r2SCAN gives Mo3La2O12 (P-42_1m) an electron occupation of the 5d subshell per lanthanum atom of 1.0, an occupied La 5d band centre relative to the VBM of -2.46 eV, an electron occupation of the 4f subshell per lanthanum atom of 0.2, an occupied La 4f band centre relative to the VBM of -1.49 eV, an electron occupation of the 4d subshell per molybdenum atom of 3.4 and an occupied Mo 4d band centre relative to the VBM of -3.32 eV.
r2SCAN+rVV10 predicts that ordered Hg0.5Cd0.5InI2 (C2/m) has an E above hull of 23 meV/atom, a cohesive energy per atom of 2.15 eV atom⁻¹, a calculated density of 6.30 g/cm³ and a SOC-corrected formation energy of -0.483 eV atom⁻¹.